DFT results

When ordered Hf0.75Ti0.25O2 (Immm) is calculated with HSE06 hybrid DFT, the formation energy from the elements is -3.5 eV atom⁻¹. When Pd2Sn (Pnma) is calculated with r²SCAN-L (remark: doubtful: it includes the strain energy of another functional's geometry), the formation energy from the elements is -0.5 eV atom⁻¹. When LaCoNiP2 (I-4m2) is calculated with DFT (PBEsol), the formation energy from the elements is -1.0 eV atom⁻¹. We ran r2SCAN meta-GGA on Ag2Te2S (C2/m) and found that its formation energy from the elements is 0.0 eV atom⁻¹. We ran DFT (PBEsol) on MgSc3Fe2 (P4/mmm) and found that its formation energy from the elements is -0.1 eV atom⁻¹. We ran RPA@r²SCAN on SbAsP6 (R3) and found that its formation energy from the elements is 0.1 eV atom⁻¹. When ordered SnS0.5SeTe0.5 (Imm2) is calculated with MACE-MPA-0 (machine-learned potential), the formation energy from the elements is -0.3 eV atom⁻¹. We ran optPBE-vdW on VCr3 (Cmcm) (remark: doubtful: it includes the strain energy of another functional's geometry) and found that its formation energy from the elements is -0.1 eV atom⁻¹. When TaW4Mo4 (I4/mmm) is calculated with r2SCAN meta-GGA, the formation energy from the elements is -0.1 eV atom⁻¹. We ran SevenNet-l3i5 (machine-learned potential) on ordered MgPbTe0.75S0.25Se (P1) and found that its formation energy from the elements is -0.8 eV atom⁻¹. When SrLa5Au6 (Cmmm) is calculated with DFT (PBEsol), the formation energy from the elements is -0.7 eV atom⁻¹. We ran HSE06 hybrid DFT on Pt4TiSi3 (Cmm2) (remark: doubtful: it includes the strain energy of another functional's geometry) and found that its formation energy from the elements is -0.7 eV atom⁻¹. We ran DFT (PBEsol) on HfNb2Ir9 (P-3m1) and found that its formation energy from the elements is -0.7 eV atom⁻¹. When IrCo (P-3m1) is calculated with DFT (PBEsol), the formation energy from the elements is 0.1 eV atom⁻¹. When MgZn2-type LuRe2 is calculated with DFT (PBEsol), the formation energy from the elements is -0.3 eV atom⁻¹. We ran DFT-LDA on Ba2Sr6Ca (C2/m) (remark: doubtful: it includes the strain energy of another functional's geometry) and found that its formation energy from the elements is 0.2 eV atom⁻¹. We ran r²SCAN+D3(BJ) on In2Al5GaTeSe3S4 (Cm) and found that its formation energy from the elements is -0.8 eV atom⁻¹. When Ba3Zn4Ge2 (C2/m) is calculated with DFT (PBEsol), the formation energy from the elements is -0.4 eV atom⁻¹. When V4C3 (R-3m) is calculated with PET-OMat-S (machine-learned potential), the formation energy from the elements is -0.5 eV atom⁻¹. We ran MACE-MPA-0 (machine-learned potential) on CaLa2ZrO6 (R-3) and found that its formation energy from the elements is -3.5 eV atom⁻¹. We ran MACE-MPA-0 (machine-learned potential) on ordered Ga0.4Al0.6P0.2Sb0.6As0.2 (C2) and found that its formation energy from the elements is -0.3 eV atom⁻¹. When Y4SiSbTe2 (P2/m) is calculated with DFT (PBEsol), the formation energy from the elements is -1.3 eV atom⁻¹. We ran r²SCAN+D3(BJ) on V2AlN (P63/mmc) and found that its formation energy from the elements is -0.9 eV atom⁻¹. We ran MACE-MPA-0 (machine-learned potential) on ordered Cs0.5K0.5NaTe (P-3m1) and found that its formation energy from the elements is -1.0 eV atom⁻¹.